{"compound": "gas-phase dissociative ionization e⁻ + SnEt3Cl → SnEt3 + Cl⁺ + 2 e⁻", "method": "PBE0-D3(BJ)//ωB97X-D3(BJ)", "remark": "not checked against measurements", "thermochemical threshold energy at 0 K [eV]": 17.22}
{"compound": "the gas-phase ion-pair formation e⁻ + Hf(NMe2)3(OiPr) → Hf(NMe2)2(OiPr)⁺ + NMe2⁻ + e⁻", "method": "PBE0-D3(BJ)//ωB97X-D3(BJ)", "remark": "not checked against measurements", "thermochemical threshold energy at 0 K [eV]": 8.90}
{"compound": "gas-phase dissociative electron attachment e⁻ + PCl2(OEt) → PCl2⁻ + OEt", "method": "CCSD(T)//ωB97X-D3(BJ)", "remark": "not checked against measurements; a structure keeps a stray imaginary mode", "thermochemical threshold energy at 0 K [eV]": 2.17}
{"compound": "gas-phase DEA channel WCl4(OH) + e⁻ → WCl4⁻ + OH", "method": "r2SCAN-D4//ωB97X-D3(BJ)", "remark": "not checked against measurements", "thermochemical threshold energy at 0 K [eV]": 1.64}
{"compound": "gas-phase negative-ion formation process ZnI + e⁻ → I⁻ + Zn", "method": "r2SCAN-D4//ωB97X-D3(BJ)", "remark": "not checked against measurements", "thermochemical threshold energy at 0 K [eV]": -1.71}
{"compound": "gas-phase dissociative ionization e⁻ + i-C4H10 → iBu + H⁺ + 2 e⁻", "system": "parent molecule: isobutane", "method": "r2SCAN-D4//ωB97X-D3(BJ)", "thermochemical threshold energy at 0 K [eV]": 17.69}
{"compound": "gas-phase dissociative ionization e⁻ + SnMe2(CF3) → SnMe(CF3)⁺ + CH3 + 2 e⁻", "method": "ωB97M-V//ωB97X-D3(BJ)", "remark": "not checked against measurements", "thermochemical threshold energy at 0 K [eV]": 10.17}
{"compound": "the gas-phase dissociative ionization e⁻ + SiF2(SH) → SiF2⁺ + SH + 2 e⁻", "method": "ωB97M-V//ωB97X-D3(BJ)", "remark": "not checked against measurements", "thermochemical threshold energy at 0 K [eV]": 12.39}
{"compound": "gas-phase dissociative ionization e⁻ + TiCl3(OtBu) → TiCl3 + OtBu⁺ (rearranged) + 2 e⁻", "method": "r2SCAN-D4//ωB97X-D3(BJ)", "remark": "not checked against measurements", "thermochemical threshold energy at 0 K [eV]": 10.29}
{"compound": "gas-phase ion-pair formation e⁻ + MeSO3H → CH3SO3⁺ (rearranged) + H⁻ + e⁻", "system": "parent molecule: methanesulfonic acid", "method": "PBE0-D3(BJ)//ωB97X-D3(BJ)", "remark": "not checked against measurements", "thermochemical threshold energy at 0 K [eV]": 12.57}
{"compound": "gas-phase dissociative ionization e⁻ + LaMe2 → LaMe + CH3⁺ + 2 e⁻", "method": "PBE0-D3(BJ)//ωB97X-D3(BJ)", "remark": "not checked against measurements", "thermochemical threshold energy at 0 K [eV]": 12.54}
{"compound": "gas-phase dissociative ionization e⁻ + Ga(dmae) → Ga + dmae⁺ (rearranged) + 2 e⁻", "system": "dmae: 2-dimethylaminoethoxo", "method": "r2SCAN-D4//ωB97X-D3(BJ)", "remark": "not checked against measurements", "thermochemical threshold energy at 0 K [eV]": 9.39}
{"compound": "gas-phase reaction e + GeHF → GeH + F⁺ + 2e", "method": "ωB97M-V//ωB97X-D3(BJ)", "remark": "not checked against measurements", "thermochemical threshold energy at 0 K [eV]": 22.71}
{"compound": "gas-phase reaction e + MoFCl4 → MoFCl3 + Cl⁺ + 2e", "method": "CCSD(T)//ωB97X-D3(BJ)", "remark": "not checked against measurements; some of this molecule's thresholds have a large triples correction", "thermochemical threshold energy at 0 K [eV]": 14.98}
{"compound": "gas-phase dissociative ionization e⁻ + Mo(allyl)(CO)2 → Mo(CO)2⁺ + allyl + 2 e⁻", "method": "ωB97M-V//ωB97X-D3(BJ)", "remark": "not checked against measurements; far from the other functionals; a ground state's spin is unsure", "thermochemical threshold energy at 0 K [eV]": 9.61}
{"compound": "electron-attachment-induced fragmentation of gaseous Mn(OAc) into OAc⁻ and a neutral manganese atom", "method": "ωB97M-V//ωB97X-D3(BJ)", "remark": "not checked against measurements", "thermochemical threshold energy at 0 K [eV]": 0.33}
{"compound": "the gas-phase ion-pair formation e⁻ + SiMe2(OSiMe3)2 → (CH3)3SiOSi(CH3)2OSi(CH2)(CH3)2⁺ (rearranged) + H⁻ + e⁻", "system": "parent molecule: octamethyltrisiloxane", "method": "B2GP-PLYP-D3(BJ)//ωB97X-D3(BJ)", "remark": "not checked against measurements", "thermochemical threshold energy at 0 K [eV]": 9.54}
{"compound": "gas-phase reaction e + IrF3(NH2) → IrF2(NH2) + F⁺ + 2e", "method": "r2SCAN-D4//ωB97X-D3(BJ)", "remark": "not checked against measurements", "thermochemical threshold energy at 0 K [eV]": 21.58}
{"compound": "gas-phase ion-pair formation e⁻ + MoCl4(PMe3) → MoCl3(PMe3)⁺ + Cl⁻ + e⁻", "method": "r2SCAN-D4//ωB97X-D3(BJ)", "remark": "not checked against measurements", "thermochemical threshold energy at 0 K [eV]": 6.31}
{"compound": "gas-phase EI fragmentation SiHClBr2 + e⁻ → [SiClBr2]⁺ + H + 2e⁻", "method": "PBE0-D3(BJ)//ωB97X-D3(BJ)", "remark": "not checked against measurements", "thermochemical threshold energy at 0 K [eV]": 11.33}
{"compound": "Br⁻ formation from gaseous IrBr3 by electron-induced ion-pair dissociation, leaving IrBr2⁺", "method": "B2GP-PLYP-D3(BJ)//ωB97X-D3(BJ)", "remark": "not checked against measurements; a ground state's spin is unsure", "thermochemical threshold energy at 0 K [eV]": 8.45}
{"compound": "the gas-phase dissociative ionization e⁻ + CFClBrI → CClBrI + F⁺ + 2 e⁻", "method": "PBE0-D3(BJ)//ωB97X-D3(BJ)", "thermochemical threshold energy at 0 K [eV]": 21.66}
{"compound": "dissociative electron attachment to gas-phase MoOCl3 yielding MoOCl2⁻ + Cl", "method": "B2GP-PLYP-D3(BJ)//ωB97X-D3(BJ)", "remark": "not checked against measurements", "thermochemical threshold energy at 0 K [eV]": 1.37}
{"compound": "gas-phase dissociative ionization e⁻ + PH2(NEtMe) → PH(NEtMe) + H⁺ + 2 e⁻", "method": "ωB97M-V//ωB97X-D3(BJ)", "remark": "not checked against measurements", "thermochemical threshold energy at 0 K [eV]": 16.59}
{"compound": "gas-phase dissociative electron attachment e⁻ + Mo(NtBu)2(OH)2 → Mo(NtBu)(OH)2 + NtBu⁻", "method": "r2SCAN-D4//ωB97X-D3(BJ)", "remark": "not checked against measurements; a ground state's spin is unsure", "thermochemical threshold energy at 0 K [eV]": 4.46}
{"compound": "S⁻ formation from gaseous WS2 by electron-induced ion-pair dissociation, leaving WS⁺", "method": "r2SCAN-D4//ωB97X-D3(BJ)", "remark": "not checked against measurements; a ground state's spin is unsure", "thermochemical threshold energy at 0 K [eV]": 10.78}
{"compound": "the gas-phase dissociative ionization e⁻ + HfOI → HfI⁺ + O + 2 e⁻", "method": "r2SCAN-D4//ωB97X-D3(BJ)", "remark": "not checked against measurements", "thermochemical threshold energy at 0 K [eV]": 14.66}
{"compound": "gas-phase dissociative ionization e⁻ + GeH3(NEtMe) → GeH2(NEtMe)⁺ + H + 2 e⁻", "method": "ωB97M-V//ωB97X-D3(BJ)", "remark": "not checked against measurements", "thermochemical threshold energy at 0 K [eV]": 9.70}
{"compound": "O⁻ formation from gaseous NiOCl by electron-induced ion-pair dissociation, leaving NiCl⁺", "method": "CCSD(T)//ωB97X-D3(BJ)", "remark": "not checked against measurements; some of this molecule's thresholds have a large triples correction", "thermochemical threshold energy at 0 K [eV]": 11.61}
{"compound": "the gas-phase dissociative electron attachment e⁻ + ZrCl2(OMe)2 → ZrCl2(OMe)⁻ + OCH3", "method": "r2SCAN-D4//ωB97X-D3(BJ)", "remark": "not checked against measurements", "thermochemical threshold energy at 0 K [eV]": 3.95}
{"compound": "the gas-phase dissociative ionization e⁻ + Ga(acac)3 → Ga(acac)2 + acac⁺ (rearranged) + 2 e⁻", "system": "acac: acetylacetonato", "method": "ωB97M-V//ωB97X-D3(BJ)", "remark": "not checked against measurements", "thermochemical threshold energy at 0 K [eV]": 12.54}
{"compound": "gas-phase reaction e + AlH(SiH3) → Al(SiH3) + H⁺ + 2e", "method": "r2SCAN-D4//ωB97X-D3(BJ)", "remark": "not checked against measurements", "thermochemical threshold energy at 0 K [eV]": 16.02}